| Crystal | Symmetry | System | Functional | Remark | Result |
|---|---|---|---|---|---|
| β-Si₃N₄ | P6₃/m | C_N–Si_N complex, charge -1, spin 1/2, on the N site with 3 Si at a mean 1.73 Å and the N site with 3 Si at a mean 1.73 Å, about C1 symmetry, nucleus: Si with 1 C at 1.95 Å and 3 Si at 2.11 to 2.19 Å, part of the defect, 2.11 Å from the atom with the most spin | r²SCAN on HSE06 geometries | this charge is never the stable one | spin density integrated over the atom's Voronoi cell 0.170 electrons |
| monoclinic ZrO₂ | - | Ta_Zr–Oᵢ complex, charge 0, spin 1/2, about C1 symmetry, nucleus: Zr with 7 O at 2.06 to 2.30 Å, 3.12 Å from the atom with the most spin | HSE06 | this charge is never the stable one | spin density integrated over the atom's Voronoi cell -0.009 electrons; PAW-sphere s spin population of the atom -0.001 electrons; d-orbital spin population in the atom's PAW sphere -0.006 electrons |
| wurtzite AlN | P6₃mc | Ta_Al, charge -1, spin 3/2, about Cs symmetry, nucleus: Ta with 5 N at 2.08 to 2.79 Å, part of the defect and with the most spin | HSE06 | sensitive to the k-mesh | spin density integrated over the atom's Voronoi cell 1.649 electrons; PAW-sphere s spin population of the atom 0.290 electrons; site-projected net spin of p character (PAW sphere) 0.011 electrons; d-orbital spin population in the atom's PAW sphere 1.375 electrons; f-electron spin density integrated over the atomic PAW sphere 0.004 electrons |
| hafnium zirconium oxide HfZrO₄ | Pc | Al_Zr–W_Hf complex, polar orthorhombic phase, Hf and Zr in alternate (001) planes, charge -2, spin 3/2, about C1 symmetry, nucleus: Hf with 7 O at 2.05 to 2.23 Å, 3.44 Å from the atom with the most spin | r²SCAN on HSE06 geometries | - | spin density integrated over the atom's Voronoi cell 0.009 electrons |